Simulation summary

According to r2SCAN+SOC, C20H28S4 [P-1, #2] has a spin splitting ΔE_VB of 0.00 meV, a valence-band spin-splitting strength α_v of 0.00 eV Å, a CB spin splitting of 0.00 meV and a spin-splitting parameter α of the conduction band of 0.00 eV Å.

At the r2SCAN+SOC level, CuPS3 [P4_2/mnm, #136] shows a spin splitting ΔE_VB of 0.00 meV, a valence-band spin-splitting strength α_v of 0.00 eV Å, a CB spin splitting of 0.00 meV and a spin-splitting parameter α of the conduction band of 0.00 eV Å.

According to r2SCAN+SOC, NbOICl2 [C2] has a spin splitting ΔE_VB of 11 meV, a valence-band spin-splitting strength α_v of 0.11 eV Å and a CB spin splitting of 21 meV.

At the r2SCAN+SOC level, Cs4KF5 [I4/m] shows a spin splitting ΔE_VB of 0.00 meV, a valence-band spin-splitting strength α_v of 0.00 eV Å, a CB spin splitting of 0.00 meV and a spin-splitting parameter α of the conduction band of 0.00 eV Å.

According to r2SCAN+SOC, BaMgSiO4 [P6_3, #173] has a spin splitting ΔE_VB of 5 meV and a CB spin splitting of 0.00 meV.

According to r2SCAN+SOC, H5As3O10 [P-1, #2] has a spin splitting ΔE_VB of 0.00 meV, a valence-band spin-splitting strength α_v of 0.00 eV Å, a CB spin splitting of 0.00 meV and a spin-splitting parameter α of the conduction band of 0.00 eV Å.

At the r2SCAN+SOC level, InGa3O6 [P-1, #2] shows a spin splitting ΔE_VB of 0.00 meV, a valence-band spin-splitting strength α_v of 0.00 eV Å, a CB spin splitting of 0.00 meV and a spin-splitting parameter α of the conduction band of 0.00 eV Å.

According to r2SCAN+SOC, Th3WN6 [Cmc2_1, #36] has a spin splitting ΔE_VB of 36 meV and a CB spin splitting of 0.00 meV.

According to r2SCAN+SOC, K2PtSeS [Imm2] has a spin splitting ΔE_VB of 9 meV and a CB spin splitting of 97 meV.

According to r2SCAN+SOC, Ba2TiSe4 [Pnma, #62] has a spin splitting ΔE_VB of 0.00 meV, a valence-band spin-splitting strength α_v of 0.00 eV Å, a CB spin splitting of 0.00 meV and a spin-splitting parameter α of the conduction band of 0.00 eV Å.

At the r2SCAN+SOC level, AgCuAl2Te4 [I-42m] shows a spin splitting ΔE_VB of 0.00 meV, a valence-band spin-splitting strength α_v of 0.09 eV Å, a CB spin splitting of 0.00 meV and a spin-splitting parameter α of the conduction band of 0.19 eV Å.

According to r2SCAN+SOC, K2PbCl4 [Pbam, #55] has a spin splitting ΔE_VB of 0.00 meV, a valence-band spin-splitting strength α_v of 0.00 eV Å, a CB spin splitting of 0.00 meV and a spin-splitting parameter α of the conduction band of 0.00 eV Å.

At the r2SCAN+SOC level, C30H28N2O4 [P-1, #2] shows a spin splitting ΔE_VB of 0.00 meV, a valence-band spin-splitting strength α_v of 0.00 eV Å, a CB spin splitting of 0.00 meV and a spin-splitting parameter α of the conduction band of 0.00 eV Å.

According to r2SCAN+SOC, CaZr(AsO4)2 [C2/m, #12] has a spin splitting ΔE_VB of 0.00 meV, a valence-band spin-splitting strength α_v of 0.00 eV Å, a CB spin splitting of 0.00 meV and a spin-splitting parameter α of the conduction band of 0.00 eV Å.

According to r2SCAN+SOC, CsLiIn2Br8 [R32, #155] has a spin splitting ΔE_VB of 45 meV, a valence-band spin-splitting strength α_v of 0.24 eV Å and a CB spin splitting of 0.00 meV.

At the r2SCAN+SOC level, Y3SbS6 [Cmc2_1, #36] shows a spin splitting ΔE_VB of 0.00 meV and a CB spin splitting of 1 meV.